Calculations on iron substituting for cobalt (site 3 of 3) in Cu2Ni5Co3 (No. 156) (with 16.7% iron) with r2SCAN meta-GGA yield a lattice parameter along the a axis of 2.474 angstrom, a c of 20.43 angstrom, an average of the 12 shortest interatomic distances from the doping site of 2.505 angstrom and a relative change in volume per atom of 0.468 %.
With AM05, we obtain for CuPt2Co(11-20) surface (No. 160) (d_slab = 8.0 Å) (remark: doubtful: it includes the strain energy of another functional's geometry) a surface energy of 2.52 J m-2.